Simulation summary

r²SCAN+rVV10 run on TiN(100) (clean surface), reaction AlMe2(OiPr) → C5H12AlO* + H* (by C-H scission, with the H going to the surface's N; AlMe2(OiPr) = isopropoxodimethylaluminium), 1.16 nm² cell finished: transition-state Bader charge of the reacting Ti atom = 1.87 e, transition-state Bader charge of the reacting N atom = -1.72 e, transition-state Bader charge of the reacting C atom = -0.37 e, transition-state Bader charge of the reacting H atom = 0.36 e